DFT results

Calculations on Sc2S3 (space group Fddd, no. 70) ((001) plane strained biaxially by -1.2%) with DFT (PBEsol) yield a harmonic average of the effective mass of holes over crystal directions of 0.446 m0, an energy relative to the unstrained structure of 2.424 meV atom⁻¹ and a ⟨σ_∥⟩ (tension positive) of -1.604 GPa. With hybrid DFT (HSE06), we obtain for Cs2CuAuCl2Br4 (space group I4/mmm, no. 139) (ε_[100] = -3%, uniaxial) (remark: doubtful) a harmonic average of the effective mass of holes over crystal directions of 0.444 m0. Calculations on Na2BeGeSb2 (space group P3m1, no. 156) with DFT (PBEsol) (remark: doubtful) yield a harmonic average of the effective mass of holes over crystal directions of 0.473 m0. With HSE12, we obtain for C4H6N2S3 (space group P21/c) (remark: doubtful) a harmonic average of the effective mass of holes over crystal directions of 4.610 m0. Calculations on Sr2Pb4O4BrCl3 (space group P1, no. 1) (biaxially strained by -3% in the (001) plane, cell otherwise fixed) with rev-vdW-DF2 yield a harmonic average of the effective mass of holes over crystal directions of 2.171 m0, an energy relative to the unstrained structure of 10.64 meV atom⁻¹ and a ⟨σ_∥⟩ (tension positive) of -2.304 GPa. With r2SCAN+rVV10, we obtain for Ba4Zr3TiO12 (space group P4/mmm, no. 123) (external pressure of 2 GPa) (remark: doubtful) a harmonic average of the effective mass of holes over crystal directions of 1.452 m0. With DFT (r2SCAN), we obtain for BaPbTiSe4 (space group P2_1/m, no. 11) (remark: doubtful) a harmonic average of the effective mass of holes over crystal directions of 1.169 m0. With rev-vdW-DF2, we obtain for AlBN2 (space group Aem2, no. 39) a harmonic average of the effective mass of holes over crystal directions of 1.000 m0.